Computed values

[GGA-PBEsol] BAl3SbAs3 (P3m1): Debye temperature derived from elastic moduli = 344.6 K
[GGA-PBEsol] CaMg2PAs (P3m1): Debye temperature derived from elastic moduli = 436.4 K
[r²SCAN] CuGaSTe (I212121): Debye temperature derived from elastic moduli = 284.5 K
[GGA-PBEsol] Ba2CuSe3 (Immm): Debye temperature derived from elastic moduli = 218.7 K
[GGA-PBEsol] CaAg2S2 (P-3m1): Debye temperature derived from elastic moduli = 292.4 K
[GGA-PBEsol] VRu3 (Pm-3m): Debye temperature derived from elastic moduli = 529.9 K
[GGA-PBEsol] Ti2V (P-3m1): Debye temperature derived from elastic moduli = 323.9 K
[GGA-PBEsol] RbAgH2I4 (I222): Debye temperature derived from elastic moduli = 111.5 K
[r²SCAN] 4H-SiC: Debye temperature derived from elastic moduli = 1194 K [experimental value: Debye temperature 1300 K (4H, 300 K)]
[EAM (force field)] Ti4MoWAl6 (C2/m): Debye temperature derived from elastic moduli = 242.6 K
[HSE] BaLaIr (P3m1): Debye temperature derived from elastic moduli = 113.4 K
[PET-OMAD-S (machine-learned potential)] Cu2CdSnSSe3 (Cm): Debye temperature derived from elastic moduli = 223.9 K